Computed values

crystal; symmetry; system; functional; D(E) averaged from about 0.2 eV below to about 0.2 eV above E_F [states/eV per atom]
TiCu5; Cmmm; on the lattice of TiPt5; AM05; 0.922